SCAN predicts that monoclinic ordered Al₀.₂₅Ga₀.₇₅P₀.₅Sb₀.₅ (space group No. 6) (remark: doubtful: it includes the strain energy of another functional's geometry) has an E_f of -0.30 eV/atom.
PBEsol predicts that Se_O (site 2 of 3) in monoclinic barium tungsten oxide BaWO₄ (space group No. 11) (1 out of 16) has a substitution energy E_sub of 3.33 eV.
PBEsol gives Sb substituting for S (2-fold site) in a sheet of Sn2S3 (1 in 18) (remark: doubtful) a work function of 4.77 eV.
vdW-DF predicts that tetragonal intermetallic ScPt₂Zn (space group No. 123) has an electronic density of states near the Fermi level (within about 0.2 eV) of 0.291 states/eV per atom and a mean Fermi speed of 7.617 10⁵ m/s.
PBEsol predicts that neutral Ag_Mg (next to 4 Ag, 7 Mg and 3 Rh) in trigonal intermetallic Mg₆RhAg₂ (space group No. 164) (calculated in a cell of 36 atoms) has an electronic density of states near the Fermi level (within about 0.4 eV) of 0.365 states/eV per atom.
r2SCAN predicts that orthorhombic beryllium zinc selenide BeZnSe₂ (space group No. 26) has an E_f of -0.87 eV/atom.
PET-OMAD-S (machine-learned potential) gives tetragonal intermetallic Sc₂Pd₂Sn (space group No. 127) a K0 of 105 GPa.
r2SCAN gives the (110) face of cubic intermetallic TiPdNiAl (space group No. 216) (d_slab = 12.8 Å) an electronic density of states near the Fermi level (within about 0.2 eV) of 0.698 states/eV per atom.
SCAN gives hexagonal intermetallic Ta₃Zr₃GaBi₂ (space group No. 189) (remark: doubtful: the cell's symmetry or starting geometry may have kept it from a lower structure) an electronic density of states near the Fermi level (within about 0.4 eV) of 0.877 states/eV per atom.
rVV10 gives a 2D form of monoclinic SnHf₃Se₆Te₂ (space group No. 8) (layer count 1) a cleavage energy Ecl of 0.37 J/m².
r2SCAN predicts that monoclinic ordered RhAs₀.₅Sb₀.₅ (space group No. 14) has an electronic density of states near the Fermi level (within about 0.4 eV) of 0.447 states/eV per atom.
LDA predicts that monoclinic titanium tantalum vanadium silicide TiTa₂VSi₈ (space group No. 5) has an electronic density of states near the Fermi level (within about 0.4 eV) of 0.474 states/eV per atom.
PET-OMAD-S (machine-learned potential) gives orthorhombic ordered Ga₀.₂Al₀.₈N (space group No. 71) (remark: without LO-TO splitting) a highest-frequency Γ mode without LO–TO splitting of 766 1/cm.
PBEsol predicts that neutral V_Ga (site 3 of 4) in monoclinic Ga₄InNAs₄ (space group No. 8) (calculated in a cell of 30 atoms) (remark: doubtful: the moment doesn't fit the electron count, so bands are partly filled on this k-mesh) has a calculated energy of the lowest unoccupied state relative to the highest occupied state of 0.000 eV.
LDA predicts that neutral V_N (next to 2 Al) in monoclinic ordered In₀.₄Al₀.₆N (space group No. 5) (pure-element reservoirs, 30-atom supercell) (remark: doubtful: it includes the strain energy of another functional's geometry) has an E_form of 4.28 eV.
TPSS gives a 2D form of Sn₃Te₂S₄ an E_f of -0.34 eV/atom.
r2SCAN predicts that the (100) face of tetragonal intermetallic SrMgTiPt₂ (space group No. 119) (d_slab = 6.4 Å) has a γ_surf of 1.21 J/m².
HSE06 gives W_Mo (next to 1 Mo and 7 Ta) in rhombohedral intermetallic Ta₄Mo₃ (space group No. 160) (1 out of 12) (remark: doubtful: it includes the strain energy of another functional's geometry) a substitution energy E_sub of 0.19 eV.
r²SCAN+rVV10 gives neutral V_Nb in tetragonal NbYAsO (space group No. 129) (calculated in a cell of 32 atoms) an electronic density of states near the Fermi level (within about 0.4 eV) of 0.304 states/eV per atom.
LDA+U predicts that Cd_Cu in tetragonal Cu₂Sc₂Ba₃O₅S₂ (space group No. 139) (1 out of 4) (remark: doubtful) has a total magnetic moment per cell of 0.373 μ_B and a maximum site-projected spin moment of 0.091 μ_B.
r2SCAN gives the (001) surface of In2Sn (space group C2/m) (13.0 Å film) a work function of 4.14 eV.
PBEsol gives neutral Te_Sc (site 2 of 2) in monoclinic Sc₃AsTe₂ (space group No. 15) (pure-element reservoirs, 36-atom supercell) an E_form of 3.11 eV.
HSE06 predicts that Ac2VAlO6 (space group Fm-3m) has a maximum site-projected spin moment of 1.817 μ_B.
PET-MAD-S 1.6 (machine-learned potential) predicts that a sheet of In8Te3Se3S2 has a mixing energy relative to isostructural In₄Se₃S and In₄Te₃S sheets of 0.221 meV per atom.